Calculated properties

Compound  Symmetry  Method  Result
Sr3YRhO6  R-3c  DFT-r2SCAN  elastic compliance sum S11 + S12 at 0 K 4.51 1/TPa; s13(0 K) -1.16 1/TPa; s33(0 K) 4.41 1/TPa
Mn3Al9Si  P63/mmc  DFT-r2SCAN  elastic compliance sum S11 + S12 at 0 K 3.50 1/TPa; s13(0 K) -0.82 1/TPa; s33(0 K) 5.04 1/TPa
tetragonal zinc orthotitanate  -  DFT-r2SCAN  elastic compliance sum S11 + S12 at 0 K 5.15 1/TPa; s13(0 K) -3.34 1/TPa; s33(0 K) 8.78 1/TPa
Ca2HfO4  Pbam  DFT-r2SCAN  s11(0 K) 4.62 1/TPa; s22(0 K) 7.36 1/TPa; s33(0 K) 3.90 1/TPa; s12(0 K) -2.07 1/TPa; s13(0 K) -0.33 1/TPa; s23(0 K) -1.72 1/TPa
6H-zinc(II) sulfide  P6_3mc  DFT-r2SCAN  elastic compliance sum S11 + S12 at 0 K 6.26 1/TPa; s13(0 K) -1.89 1/TPa; s33(0 K) 8.01 1/TPa
InAlN2  Pna2_1  DFT-r2SCAN  s11(0 K) 4.28 1/TPa; s22(0 K) 4.38 1/TPa; s33(0 K) 3.66 1/TPa; s12(0 K) -1.53 1/TPa; s13(0 K) -0.74 1/TPa; s23(0 K) -0.93 1/TPa
CrNb4S8  P63/mmc  DFT-r2SCAN  elastic compliance sum S11 + S12 at 0 K 3.99 1/TPa; s13(0 K) -0.91 1/TPa; s33(0 K) 8.66 1/TPa
tetragonal Cu3AsS4  -  DFT-r2SCAN  elastic compliance sum S11 + S12 at 0 K 10.8 1/TPa; s13(0 K) -6.60 1/TPa; s33(0 K) 17.5 1/TPa
FeB-type lanthanum monosilicide  -  DFT-r2SCAN  s11(0 K) 11.0 1/TPa; s22(0 K) 10.1 1/TPa; s33(0 K) 9.47 1/TPa; s12(0 K) -3.72 1/TPa; s13(0 K) -3.19 1/TPa; s23(0 K) -1.17 1/TPa
TaFeSi  Pnma  DFT-r2SCAN  s11(0 K) 4.28 1/TPa; s22(0 K) 5.92 1/TPa; s33(0 K) 4.05 1/TPa; s12(0 K) -2.60 1/TPa; s13(0 K) -0.15 1/TPa; s23(0 K) -1.78 1/TPa
LaPtGe  I4_1md  DFT-r2SCAN  elastic compliance sum S11 + S12 at 0 K 7.92 1/TPa; s13(0 K) -4.01 1/TPa; s33(0 K) 9.66 1/TPa
HgBeSe2  I-42d  DFT-r2SCAN  elastic compliance sum S11 + S12 at 0 K 11.9 1/TPa; s13(0 K) -7.35 1/TPa; s33(0 K) 21.7 1/TPa
W3MoS8  P-6m2  r²SCAN+rVV10  elastic compliance sum S11 + S12 at 0 K 3.30 1/TPa; s13(0 K) -0.68 1/TPa; s33(0 K) 21.5 1/TPa
TaRu3  P-6m2  DFT-r2SCAN  elastic compliance sum S11 + S12 at 0 K 1.79 1/TPa; s13(0 K) -0.56 1/TPa; s33(0 K) 2.22 1/TPa
barium magnesium fluoride  Cmc2_1  DFT-r2SCAN  s11(0 K) 11.2 1/TPa; s22(0 K) 14.6 1/TPa; s33(0 K) 15.2 1/TPa; s12(0 K) -2.54 1/TPa; s13(0 K) -6.69 1/TPa; s23(0 K) -2.37 1/TPa
LaCoAl4  Pmma  DFT-r2SCAN  s11(0 K) 7.41 1/TPa; s22(0 K) 6.61 1/TPa; s33(0 K) 8.46 1/TPa; s12(0 K) -2.01 1/TPa; s13(0 K) -1.46 1/TPa; s23(0 K) -1.98 1/TPa
stannite Cu2ZnGeSe4  I-42m  DFT-r2SCAN  elastic compliance sum S11 + S12 at 0 K 12.5 1/TPa; s13(0 K) -7.44 1/TPa; s33(0 K) 19.9 1/TPa
hexagonal perovskite Ba5Nb4O15  -  DFT-r2SCAN  elastic compliance sum S11 + S12 at 0 K 3.84 1/TPa; s13(0 K) -1.42 1/TPa; s33(0 K) 6.46 1/TPa
Zr3Al4C6  R-3m  DFT-r2SCAN  elastic compliance sum S11 + S12 at 0 K 2.09 1/TPa; s13(0 K) -0.43 1/TPa; s33(0 K) 2.70 1/TPa
GaAlO3  R32  DFT-r2SCAN  elastic compliance sum S11 + S12 at 0 K 1.85 1/TPa; s13(0 K) -0.55 1/TPa; s33(0 K) 2.68 1/TPa
Cu2MgGeSe4  I-42m  DFT-r2SCAN  elastic compliance sum S11 + S12 at 0 K 13.8 1/TPa; s13(0 K) -8.91 1/TPa; s33(0 K) 24.2 1/TPa
zinc aluminum selenide  I-4  DFT-r2SCAN  elastic compliance sum S11 + S12 at 0 K 16.3 1/TPa; s13(0 K) -8.11 1/TPa; s33(0 K) 22.5 1/TPa
Ba2MnZn2As2O2  I4/mmm  DFT-r2SCAN  elastic compliance sum S11 + S12 at 0 K 6.10 1/TPa; s13(0 K) -2.94 1/TPa; s33(0 K) 15.6 1/TPa
MgZn7O8  P3m1  DFT-r2SCAN  elastic compliance sum S11 + S12 at 0 K 4.58 1/TPa; s13(0 K) -2.32 1/TPa; s33(0 K) 7.12 1/TPa
hexagonal chromium disilicide  -  DFT-r2SCAN  elastic compliance sum S11 + S12 at 0 K 2.20 1/TPa; s13(0 K) -0.54 1/TPa; s33(0 K) 2.53 1/TPa
Zr5AgSb3  P6_3/mcm  DFT-r2SCAN  elastic compliance sum S11 + S12 at 0 K 3.74 1/TPa; s13(0 K) -0.97 1/TPa; s33(0 K) 4.78 1/TPa
orthorhombic magnesium silicon nitride  Pna2_1  DFT-r2SCAN  s11(0 K) 3.90 1/TPa; s22(0 K) 4.37 1/TPa; s33(0 K) 3.42 1/TPa; s12(0 K) -1.70 1/TPa; s13(0 K) -0.27 1/TPa; s23(0 K) -1.10 1/TPa
MnP-type platinum monogermanide  Pnma  DFT-r2SCAN  s11(0 K) 7.32 1/TPa; s22(0 K) 7.67 1/TPa; s33(0 K) 6.94 1/TPa; s12(0 K) -3.17 1/TPa; s13(0 K) -2.30 1/TPa; s23(0 K) -2.30 1/TPa
GeSiO4  P3121  DFT-r2SCAN  elastic compliance sum S11 + S12 at 0 K 11.8 1/TPa; s13(0 K) -2.35 1/TPa; s33(0 K) 9.99 1/TPa
orthorhombic chromium orthovanadate  -  r²SCAN+U  s11(0 K) 5.19 1/TPa; s22(0 K) 8.68 1/TPa; s33(0 K) 7.18 1/TPa; s12(0 K) -2.61 1/TPa; s13(0 K) -1.66 1/TPa; s23(0 K) -1.32 1/TPa
Mg2NF  I41/amd  DFT-r2SCAN  elastic compliance sum S11 + S12 at 0 K 3.61 1/TPa; s13(0 K) -1.65 1/TPa; s33(0 K) 9.05 1/TPa
D022 TaAl3  I4/mmm  DFT-r2SCAN  elastic compliance sum S11 + S12 at 0 K 2.91 1/TPa; s13(0 K) -0.58 1/TPa; s33(0 K) 3.60 1/TPa